Calculated properties

Formula; Symmetry; Functional; Result
Zr6RhSb2; P31m; AM05; DOS near E_F (about ±0.4 eV) 0.831 states/eV per atom
AgAuAl2O4; C2/m, no. 12; r2SCAN; "harmonic average of the effective mass of holes over crystal directions 0.497 mₑ; mixing enthalpy with respect to P63/mmc AgAlO2 and P63/mmc AuAlO2 -17.48 meV per atom"
Hf3Co2Li3; P-62m, no. 189; r2SCAN; cell volume per atom 16.7 Å³/atom
Sc2CrReCSi2; P1, no. 1; PBEsol; DOS near E_F (about ±0.4 eV) 0.544 states/eV per atom